Computed values

tetragonal cesium scandium telluride (CsSc2Te2) in I4/mmm was studied in DFT-r2SCAN, where its shear modulus equals 14 GPa and its Young's modulus equals 35 GPa.
Within DFT-r2SCAN, BeCoAlO4 in Pnma is found to have a shear modulus of 163 GPa and a Young's modulus of 399 GPa.